First-principles data

crystal, space group, system, functional, formation energy of a surface O vacancy [eV]
K2NiF4-type Pr₂NiO₄, -, -, r²SCAN+U, 5.19
NaFeW₂O₈, P2/c, -, r²SCAN+U, 3.53
Ba2V2O7, P-1, -, r²SCAN+U, 4.52
BaZn2(PO4)2, P21/c, -, r2SCAN, 3.98
Ba₄In₆O₁₃, Iba2, -, r2SCAN, 2.23
Ca₂FeMoO₆, P2₁/c, -, r²SCAN+U, 3.16
NaGdTiO₄, Pbcm, -, r²SCAN+U, 6.04
murdochite-type Ni₆MnO₈, Fm3̄m, "element: O, u: Mn 4", r²SCAN+U with 4 eV on Mn, 2.84
Bi2Mn13Ga4Si2O28, C2/m, -, r²SCAN+U, 4.61
SrFe2Sb2O8, P21/c, "element: O, u: Fe 4", r²SCAN+U with 4 eV on Fe, 1.45
AgVTeO₆, P3̄1c, -, r²SCAN+U, 1.51
Bi₂Mn₁₃Al₄Si₂O₂₈, C2/m, "element: O, u: Mn 0", r²SCAN+U with 0 eV on Mn, 5.92
HfW₄O₁₂, I4/mmm, -, r²SCAN+U, 3.77
V2O5, Cmcm, element: O, r²SCAN+U, 1.89
MgMnGeO4, P4122, element: O, r²SCAN+U, 3.54
α-BiTaO₄, -, -, r2SCAN, 3.91
LiTi4VO8, C2/m, "element: O, face: (1 1 1)", r²SCAN+U, 5.79
YVO₄, I4₁/amd, -, r2SCAN, 4.99
Ce₃Zr₅O₁₆, C222, -, r2SCAN, 1.85
PrTaO4, P21/c, -, r2SCAN, 6.38
9R-BaMnO₃, -, -, r²SCAN+U, 2.17
MgZnSnO4, Imma, -, r2SCAN, 2.88
V₂SiO₅, I4₁/amd, -, r2SCAN, 4.92
monoclinic Bi₂Te₂O₅(TeO₃)₂, -, -, r2SCAN, 2.25
Na5Mn2(CO3)2(PO4)2, P-1, -, r²SCAN+U, 4.89
BaCrO₄, Pnma, -, r2SCAN, 3.49
cavoite (CaV₃O₇), -, -, r²SCAN+U, 4.83
PbVO₃, P4mm, -, r²SCAN+U, 4.23
Ca₂Mn₃O₈, C2/m, "element: O, face: (1 0 0)", r²SCAN+U, 2.28
LiMo₂O₄, Imma, "element: O, face: (0 0 1)", r²SCAN+U, 4.41
FeAlO₃, R3̄, -, r²SCAN+U, 3.36
wolframite-type ScTaO₄, -, -, r2SCAN, 6.34